DFT results

orthorhombic CoNi3Se2S2 (space group Cmm2) was studied in DFT (r2SCAN), where its magnetization M equals 0.19 μB/atom. Within TM, orthorhombic Ga2CrTeO8 (space group Cmmm) ((001) in-plane biaxial strain of +2.4%, no out-of-plane cell relaxation) is found to have a magnetization M of 0.17 μB/atom. Within DFT (PBEsol), orthorhombic MnV2B4 (space group Immm) (keeping the MnFe2B4 lattice) is found to have a magnetization M of 0.19 μB/atom. Within rMS-RPBEl, tetragonal MnFe4Co2Ni (space group I4/mmm) is found to have a magnetization M of 2.25 μB/atom. Within optB86b-vdW, tetragonal BaMn2Al2 (space group I4/mmm) (keeping the BaMn2Sn2 lattice) is found to have a magnetization M of 0.00 μB/atom. monoclinic Co3PdNi4 (space group C2/m) ((100) in-plane biaxial strain of +2%, no out-of-plane cell relaxation) was studied in DFT (r2SCAN), where its magnetization M equals 1.11 μB/atom. tetragonal KNaMnH6 (space group P4/nmm) was studied in DFT (LDA), where its magnetization M equals 0.33 μB/atom. Within hybrid DFT (HSE06), tetragonal RuTiTaO6 (space group P4_2nm) ((001) in-plane biaxial strain of -1.5%, no out-of-plane cell relaxation) is found to have a magnetization M of 0.11 μB/atom. tetragonal CoCuAuNi2 (space group P4mm) (biaxially strained by +0.8% in the (001) plane) was studied in DFT (LDA), where its magnetization M equals 0.49 μB/atom. Within MS1, orthorhombic Ru2Co3Rh (space group Pmm2) is found to have a magnetization M of 1.09 μB/atom. cubic PdFe15 (space group Pm-3m) was studied in DFT (PBEsol), where its magnetization M equals 2.21 μB/atom. tetragonal Rb2MoOCl5 (space group I4mm) (biaxially strained by +1% in the (110) plane) was studied in hybrid DFT (HSE06), where its magnetization M equals 0.11 μB/atom. monoclinic CoCrRhSe4 (space group Cm) (up-up-down spin configuration) was studied in hybrid DFT (HSE06), where its magnetization M equals 0.17 μB/atom. Mn2Ni3 (space group R-3m) (-3.6% biaxial strain in the (10-10) plane, other dimensions held) was studied in DFT (PBEsol) (remark: doubtful), where its magnetization M equals 0.21 μB/atom. FeF3 (space group Pm-3m) (spins parallel) was studied in hybrid DFT (HSE06), where its magnetization M equals 1.25 μB/atom. Within DFT (r2SCAN), orthorhombic InNi4 (space group Immm) is found to have a magnetization M of 0.37 μB/atom. Within DFT (PBEsol), orthorhombic Ca4Mn3Zn (space group Pmm2) is found to have a magnetization M of 1.28 μB/atom. tetragonal HfFePd6 (space group P4/mmm) (keeping the HfTiPd6 lattice) was studied in hybrid DFT (HSE06), where its magnetization M equals 0.56 μB/atom. Within optB86b-vdW, tetragonal Ni6AgAu (space group P4/mmm) (ferromagnetic configuration) is found to have a magnetization M of 0.39 μB/atom. Within DFT (r2SCAN), monoclinic GdRuGe2 (space group P2_1/m) is found to have a magnetization M of 1.78 μB/atom. tetragonal YFe2Ge2 (space group I4/mmm) was studied in r²SCAN+SOC, where its magnetization M equals 1.05 μB/atom. monoclinic Fe3Au5 (space group P2/m) (keeping the Fe3Ir5 lattice) was studied in hybrid DFT (HSE06), where its magnetization M equals 0.00 μB/atom. CaMn2P2 (space group I4/mmm) (+1% biaxial strain in the (001) plane, other dimensions held) was studied in DFT (r2SCAN), where its magnetization M equals 0.56 μB/atom. rhombohedral Mn2CrSiS6 (space group R3) (keeping the Mn2CrGeS6 lattice) was studied in DFT (PBEsol), where its magnetization M equals 0.60 μB/atom.